Simulation summary

r2SCAN+rVV10 predicts that a (130)-oriented Hg3Te2Se surface (Imm2, #44) has a surface energy of 0.23 J/m².
DFT (r2SCAN) gives the (023) surface of B8SbAs5P2 (Pm) a surface energy of 1.32 J/m².
r2SCAN+U predicts that a (10-14)-oriented Ni3MnO6 surface (R3, #146) (remark: may be polar) has a surface energy of 1.52 J/m².
r2SCAN+U gives a (401)-oriented Cu2Ti3Ta2O13 surface (C2/c, #15) a surface energy of 1.25 J/m².